Calculated properties

MoCl5 on clean β-Si3N4(0001), coverage 0.67 × 10¹⁴ cm⁻², molecular state | rev-vdW-DF2//r2SCAN+rVV10 (remark: not checked against measurements; partly dissociated, with a bond stretched by over 18%; the gap nearly closes, so it's sensitive to the cell and method; the surface is metastable, as it has a lower form; at best metastable, as a reacted form is lower in r2SCAN+rVV10) | adsorption energy E_ads (negative = exothermic) -2.76 eV
F-terminated Si(100)-(2×1) (one F per dimer atom), etch step F2(g) → F (on a further Si) + F (on the site's neighbour Ge and the site's own Si), with the surface's Ge-Si (the named bond) parted (the first reaction of F2 near the Si-Ge back bond of (*Ge)(*Si)(*SiF)SiF; Ge in place of one of the site's Si neighbours), supercell cross-section 1.18 nm² | r2SCAN+rVV10 (remark: this method missed its lab check on barriers; another bond may react more easily; no saddle was found; the barrier from the intact adsorbed state is unknown) | kinetic barrier from the starting point of the reaction pathway 0.00 eV
OZn (P6_3mc), WZ, [0001] compression, other σ_ij = 0 | r²SCAN | length of the most stretched Zn–O bond at 0% compressive strain 1.982 Å | length of the most stretched Zn–O bond at 0.8% compressive strain 1.980 Å | length of the most stretched Zn–O bond at 2% compressive strain 1.980 Å | length of the most stretched Zn–O bond at 4% compressive strain 1.981 Å | length of the most stretched Zn–O bond at 6% compressive strain 1.985 Å | length of the most stretched Zn–O bond at 8% compressive strain 1.994 Å
α-TeO2 (P41212), Bi on Te's site | r2SCAN with HSE06 band edges (remark: a charge may not be stable; spin-orbit coupling matters here, and is left out; the host's gap may be too narrow; the carriers probably lie mostly on the host's atoms; this method missed its lab check) | charge-state transition level (+1/−1) referenced to the VBM 1.04 eV | charge-state transition level (+1/−1) under the CBM 3.12 eV
clean Mo(110) surface, band of the antisymmetric deformation of CH3 bonded to Mo and Si (mixed with the umbrella of CH3 bonded to Mo and Si; the lower in wavenumber of 2 such; one mode per cell) at the reacting site after the step SiMe3(NMe2) → SiMe3* + NMe2*, supercell cross-section 1.1 nm² | r2SCAN+rVV10 (remark: not checked against measurements; the product may have lower forms) | IR band intensity per simulation cell (electric field along the surface normal) 0.5 km/mol
bare NiAl(110), ordered monolayer of the carboxylic acid C12H22O2 (R-COOH → RCOO* + ½ H2, R = undec-10-enyl) | rev-vdW-DF2 (remark: not checked against measurements; a small difference, which magnifies errors) | ΔE_rxn per additional molecule for a coverage change from 3.46 to 4.33 nm⁻² (exothermic if negative) -2.7 eV
NTa (P-6m2), P at a vacancy trap on the N sublattice, 6 Ta and 8 N around P, counting N vacancy formation relative to pure N, P supplied by PH3 with loss of H2 | r²SCAN (remark: not checked against measurements) | heat of solution without zero-point correction 3.30 eV | E_sol (with ZPE) 3.16 eV
Al4AsSb3 (P-43m), erbium at the aluminum position, alloy with an ordered atomic arrangement | DD-RSH-CAM | only stable charge state q 0.00 e
O interstitial defect in amorphous InGaZnO4, cooling rate = 3 K/ps | DD-PBE0 (remark: a learned potential made the glass; not checked against measurements, and a related check on crystals missed) | site-to-site variation (standard deviation) of the 0/-2 defect level 0.21 eV | width (standard deviation) of the distribution over sites of VBM-referenced (0/-2) transition levels 0.18 eV
gaseous Mo(dmae), name: (2-dimethylaminoethoxo)molybdenum | binary-encounter-Bethe (BEB) theory on G0W0 levels//ωB97X-D3(BJ) (remark: not checked against measurements) | 50 eV total electron ionisation (EI) cross-section 22.1 Å² | 70 eV total electron ionisation (EI) cross-section 23.1 Å² | 100 eV total electron ionisation (EI) cross-section 22.4 Å² | 200 eV total electron ionisation (EI) cross-section 17.7 Å² | 500 eV total electron ionisation (EI) cross-section 10.4 Å² | 1000 eV total electron ionisation (EI) cross-section 6.31 Å²
BP (F-43m) with S on 6.25% of the P sites (2.7×10²¹ cm⁻³), periodic array of neutral dopants, at the undoped r2SCAN lattice, no spin-orbit coupling | TASK on r2SCAN geometries (remark: not checked against measurements) | doping-induced valence band edge shift (aligned at the host cores) -0.174 eV | remaining spectral weight at the top of the valence band 98 % | S contribution to the valence band maximum 2.5 % | E_C(doped) − E_C(undoped) with the host cores aligned -0.161 eV | unfolded weight at the conduction band edge E_c 98 % | S character of the CBM 6.3 %
wurtzite GaN with Yb replacing Ga at the 180° domain wall on (21-30), IDB* wall with one kink per 2.5 unit cells, moving by kink propagation, q = 0, wall area per defect 87 Å² | HSE06 on r2SCAN+rVV10 geometries (remark: not checked against measurements) | defect–wall interaction energy, with attraction counted as positive 0.110 eV | magnitude of the defect energy difference between the two domains 0.000 eV